Calculated properties

OFR2 predicts that NbZrTi2As2 (space group No. 63) has a cell volume per atom of 16.7 Å^3/atom.

DFT (PBEsol) gives Y2SnN (space group R-3m) a cell volume per atom of 20.2 Å^3/atom.

DFT (PBEsol) predicts that Ti6V6Cr2Cu (space group No. 69) has a cell volume per atom of 13.9 Å^3/atom.

MACE-MPA-0 (machine-learned potential) predicts that WVO4 (space group No. 113) (remark: doubtful: it relaxed to a cell whose proportions differ from the given one's by over 8%) has a cell volume per atom of 11.5 Å^3/atom.